Simulation summary

We ran DFT (PBEsol) on Sr2Ca3Ni2 (space group C2/m, No. 12) and found that its softest optical mode frequency at q = 0 (negative if unstable) is 70.56 cm⁻¹.

When ScCo3B2 (space group P6/mmm) is calculated with DFT (PBEsol), the softest optical mode frequency at q = 0 (negative if unstable) is 163.0 cm⁻¹.

We ran PET-OMat-S (machine-learned potential) on Rb2TlLuCl6 (space group P4/mmm, No. 123) and found that its softest optical mode frequency at q = 0 (negative if unstable) is -86.56 cm⁻¹.

We ran DFT-LDA on LiAu2 (space group Fd-3m, No. 227) (on the lattice of LiPt2) and found that its softest optical mode frequency at q = 0 (negative if unstable) is -44.51 cm⁻¹.

When UNiCu4 (space group F-43m, No. 216) is calculated with MACE-MPA-0 (machine-learned potential), the softest optical mode frequency at q = 0 (negative if unstable) is 88.44 cm⁻¹.

When WRu6 (space group Immm, No. 71) is calculated with PET-OMAD-S (machine-learned potential), the softest optical mode frequency at q = 0 (negative if unstable) is 24.15 cm⁻¹.

We ran PET-OMat-S (machine-learned potential) on Fe3CoPtNi (space group P4mm) and found that its softest optical mode frequency at q = 0 (negative if unstable) is 100.5 cm⁻¹.

When CdSnCl6 (space group P312, No. 149) is calculated with r2SCAN meta-GGA, the softest optical mode frequency at q = 0 (negative if unstable) is 58.71 cm⁻¹.

We ran PET-OMat-S (machine-learned potential) on Co2AuSn (space group P4/mmm, No. 123) (+2% biaxial strain in the (100) plane) and found that its softest optical mode frequency at q = 0 (negative if unstable) is 78.22 cm⁻¹.

We ran PET-OMat-S (machine-learned potential) on BeCd5Te6 (space group P3m1, No. 156) and found that its softest optical mode frequency at q = 0 (negative if unstable) is 19.37 cm⁻¹.

When Cd3HgS2Te2 (space group Pmm2, No. 25) is calculated with PET-MAD-S 1.6 (machine-learned potential), the softest optical mode frequency at q = 0 (negative if unstable) is 19.97 cm⁻¹.

We ran DFT (PBEsol) on VRu7 (space group P-6m2, No. 187) and found that its softest optical mode frequency at q = 0 (negative if unstable) is 129.5 cm⁻¹.

When Y6TaO12 (space group R-3) is calculated with MACE-MPA-0 (machine-learned potential), the softest optical mode frequency at q = 0 (negative if unstable) is 102.9 cm⁻¹.

We ran DFT (PBEsol) on Lu2SbBi (space group R-3m, No. 166) and found that its softest optical mode frequency at q = 0 (negative if unstable) is 85.68 cm⁻¹.

When Ti2SiMoC4 (space group C2/m, No. 12) is calculated with PET-OMat-S (machine-learned potential), the softest optical mode frequency at q = 0 (negative if unstable) is -29.00 cm⁻¹.

When Ba2TlPCl2 (space group P-6m2, No. 187) (-0.75% uniaxial strain along [1-100]) is calculated with DFT (PBEsol), the softest optical mode frequency at q = 0 (negative if unstable) is 26.11 cm⁻¹.